## MnCoNiGe(110) (space group F-43m, no. 216)
RPBE results
remark: on (110), C next to Co, Mn and Ni, O to Mn and Ni
barrier to splitting gaseous CO in RPBE: 1.08 eV
barrier to splitting adsorbed CO in RPBE: 2.68 eV
transition-state energy for splitting CO in RPBE: 1.08 eV